DFT results

Formula, Space group, Case, Functional, Remark, Result
monoclinic Pd2Ni2AuIn5, "Pm, No. 6", +1% isotropic strain within the (001) plane, PET-MAD-S 1.6 (machine-learned potential), -, "energy relative to the unstrained cell 1.583 meV/atom; mean in-plane stress, positive in tension 1.350 GPa"
monoclinic ordered Mg0.125Cd0.5Zn0.375O, "Pm, No. 6", -, PBEsol, doubtful: the gap is so narrow that the bands may be inverted, hole mass (harmonic mean over directions) 0.198 m_e
trigonal AuCu5Sn6, "P-3m1, No. 164", -, SevenNet-l3i5 (machine-learned potential), -, shear modulus (Hill average) 18.44 GPa; Young's modulus (Hill average) 51.08 GPa; elastic constant C11 91.14 GPa; elastic constant C12 70.47 GPa; elastic constant C13 58.03 GPa; elastic constant C33 111.2 GPa
antifluorite dipotassium selenide, -, +1.5% isotropic strain within the (001) plane, r2SCAN, -, electron effective mass 0.34 electron masses